First-principles data

LDA run on PtRu₂Pd₃Si₃ (space group Amm2, no. 38), +2% biaxial strain in the (001) plane finished: density of states N(E) averaged over approximately EF ± 0.2 eV = 0.546 states/eV per atom